First-principles data

- (11-21)-oriented YNi2Zn3 surface (P6/mmm), ISPIN = 1: DFT (PBEsol) surface formation energy 1.57 J/m2
- Na3BeZn2P3 (Cmcm), (302) surface: r2SCAN meta-GGA surface formation energy 0.73 J/m2
- (11-22)-oriented Ta5N6 surface (P63/mcm): r2SCAN meta-GGA surface formation energy 2.21 J/m2
- (010)-oriented ordered In0.5Al0.5As surface (Pna21): r²SCAN+rVV10 surface formation energy 0.75 J/m2